Computed values

Within r²SCAN, an O vacancy holding one H in amorphous InGaZnO4 of low density (4.75 g/cm³) (charge -1, with H bonded to Ga at 1.65 Å, In at 1.96 Å, and 2.78 Å from the nearest O) (remark: a learned potential made the glass; this method's wavenumbers just missed their lab check) is found to have a highest harmonic wavenumber of H of 1584 cm-1 and a Bader charge of H of -0.45 e.